With RPBE//rev-vdW-DF2, we obtain for the reaction Rh(CH2CHCHCH2)(Cp)* → Rh(CH2CHCCH2)(Cp)* + H* on Rh(111) (remark: an adsorbate's ring lies on the surface, and has nearly left its metal) an activation energy (E_a) relative to the adsorbed reactant state of 0.89 eV.
With r²SCAN+rVV10//rev-vdW-DF2, we obtain for the reaction Mo((CH3)3CN)2Cl2* → Mo((CH3)3CN)2Cl* + Cl* on Mo(110) precovered with 3.4 C2H5 per nm² (A = 1.75 nm²) (remark: the same calculation in rev-vdW-DF2 missed its lab check on clean surfaces' barriers; it may split as it lands; the saddle has no imaginary mode on a rigid slab) an activation energy (E_a) relative to the adsorbed reactant state of 0.06 eV.
Calculations on the reaction SiHCl3* → SiCl3* + H* on Si-terminated C54-TiSi2(111) precovered with 4.4 CH3CH(CH3)O per nm² (1.36 nm² cell) with optB88-vdW//rev-vdW-DF2 (remark: the same calculation in rev-vdW-DF2 missed its lab check on clean surfaces' barriers; the surface itself rearranges; the layer rearranges into a lower form than its reference; the layer has a lower arrangement that the search missed; the barrier may be too high, as the path starts above the reactants' lowest state; counts from the reactant's rearranged layer; the top may be too high, as its layer is in a higher form than the reactant's; the search may have missed a lower arrangement of the layer; the barrier may be too low, as DFT didn't follow the whole path) yield an activation energy (E_a) relative to the adsorbed reactant state of 1.57 eV.
With r²SCAN+rVV10//rev-vdW-DF2, we obtain for the reaction Al(CH3)3I* → Al(CH3)2I* + CH3* on Al/Cu-terminated η2-CuAl(001) (axes b < c < a) (remark: the same calculation in rev-vdW-DF2 missed its lab check) an activation energy (E_a) relative to the adsorbed reactant state of 0.46 eV.
With r²SCAN+rVV10//rev-vdW-DF2, we obtain for HCO(ads) → CH(ads) + O(ads) on RuAl(110) with mixed Al/Ru termination (remark: the same calculation in rev-vdW-DF2 missed its lab check; the slab's lower magnetic state isn't used) an activation energy (E_a) relative to the adsorbed reactant state of 0.55 eV.
Calculations on the reaction CH3OH* → CH3* + OH* on Ru(10-15) precovered with 2.2 tmm per nm² (1.35 nm² cell, tmm: trimethylenemethane) with RPBE//rev-vdW-DF2 (remark: the layer rearranges into a lower form than its reference; the layer has a lower arrangement that the search missed; counts from the reactant's rearranged layer; the search may have missed a lower arrangement of the layer) yield an activation energy (E_a) relative to the adsorbed reactant state of 1.60 eV.
With RPBE//rev-vdW-DF2, we obtain for the reaction AlH3(N(CH3)3)* → AlH2(N(CH3)3)* + H* on Al/Rh-terminated RhAl(110) precovered with 15.8 Al per nm² (A = 1.01 nm²) (remark: the surface itself rearranges; an adsorbed state may be short-lived; the barrier may be too high, as the path starts above the reactants' lowest state) an activation energy (E_a) relative to the adsorbed reactant state of 0.54 eV.
Calculations on the reaction Mo((CH3)3CN)2(N(CH3)2)* → Mo((CH3)3CN)2* + N(CH3)2* on Si-terminated Mo5Si3(110) with r²SCAN+rVV10//rev-vdW-DF2 (remark: the same calculation in rev-vdW-DF2 missed its lab check) yield an activation energy (E_a) relative to the adsorbed reactant state of 0.18 eV.